DFT results

crystal & symmetry & theory & result \\
\hline
NbReO$_{6}$ & R3 & r2SCAN meta-GGA & calculated density 5.70 g cm⁻³; crystal binding energy relative to isolated atoms 6.01 eV per atom \\
Gd$_{16}$Si$_{8}$O$_{39}$ & P1 & r2SCAN meta-GGA & formation energy per atom -3.5 eV per atom \\